RPBE//rev-vdW-DF2 run on Mo(NO)(ads) → Mo(ads) + NO(ads) on Mo(111) (remark: only an estimate, as no saddle converged) finished: intrinsic activation energy of the surface step, from the adsorbed reactant = 0.34 eV
rev-vdW-DF2 run on the reaction CF2* → CF* + F* on Ru(0001) (remark: this method missed its lab check) finished: intrinsic activation energy of the surface step, from the adsorbed reactant = 0.08 eV